NiPt2F11 [Ibam, No. 72]
functional: r2SCAN+U+rVV10
net magnetic moment of the monolayer: 3 μB per formula unit
out-of-plane distance between a layer's outermost nuclei: 4.11 Å
interlayer d-spacing of the bulk: 4.43 Å
minimum interlayer atom–atom distance: 2.25 Å

Eu2O(OH)2 [P-3m1, No. 164]
functional: r2SCAN+rVV10
net magnetic moment of the monolayer: 14 μB per formula unit
out-of-plane distance between a layer's outermost nuclei: 7.24 Å
relaxation strain of the exfoliated layer: 0.7 %
interlayer d-spacing of the bulk: 8.15 Å
minimum interlayer atom–atom distance: 2.26 Å

Ti3SIBr6 [P3m1]
functional: r2SCAN+U+rVV10
net magnetic moment of the monolayer: 3 μB per formula unit
out-of-plane distance between a layer's outermost nuclei: 3.24 Å
interlayer d-spacing of the bulk: 6.30 Å
minimum interlayer atom–atom distance: 3.79 Å

AgCo2F12 [P-1, No. 2]
functional: r2SCAN+U+rVV10
net magnetic moment of the monolayer: 9 μB per formula unit
out-of-plane distance between a layer's outermost nuclei: 7.37 Å
interlayer d-spacing of the bulk: 8.20 Å
minimum interlayer atom–atom distance: 2.77 Å